DFT results

With DFT (r2SCAN), we obtain for the Σ5 (210)[001] symmetric tilt GB in CsCl-type RuAl with Mn on Al sites (0.84 solute atoms/nm²) (remark: not checked against measurements) a segregation energy from the same sort of site in bulk RuAl (negative if bound) (most stable site) of -0.06 eV.